DFT results

At the optB88-vdW level, C8H10N2 [P21/c] (6 GPa) shows a calculated smallest direct gap of 5.512 eV.
At the HSE06 level, MgZn2O3 [P-3m1] (+1.6% equibiaxial strain in (0001)) shows a lattice constant a of 3.059 Å, a lattice constant c of 14.60 Å, a density of 5.700 g/cm³, a mean distance to the nearest neighbour of 2.139 Å, a shortest distance from Zn to its first shell of neighbours of 2.151 Å and a longest distance from Zn to its first shell of neighbours of 2.159 Å.
At the PBEsol level, Hf4AuCuC2 [P-6m2] shows a density of states within about 0.2 eV of the Fermi level of 0.715 states/eV per atom.
At the TASK level, BAl3N2As2 [Cmm2] shows a calculated band gap of 0.0 eV.
At the r2SCAN level, HfNiGa [P-62m] (uniaxial strain ε = +1% along [0001]) shows a density of states within about 0.2 eV of the Fermi level of 0.311 states/eV per atom.
At the PET-OMat-S (machine-learned potential) level, NiRu3Co2 [Amm2] (+1.5% biaxial strain in the (100) plane) shows a volume of 13 Å³/atom.
At the r2SCAN level, Y2Ni4AlSi3 [P-4m2] (+0.8% biaxial strain in the (001) plane) shows a volume of 15 Å³/atom.
At the PBEsol level, Ca2HFBr2 [P-4m2] (remark: doubtful: it relaxed to a cell whose proportions differ from the given one's by over 8%) shows a hole mass (harmonic mean over directions) of 1.350 m_e, a shear modulus (Hill average) of 17.15 GPa, a Young's modulus (Hill average) of 40.95 GPa, an elastic constant C11 of 89.20 GPa and an elastic constant C12 of 15.14 GPa.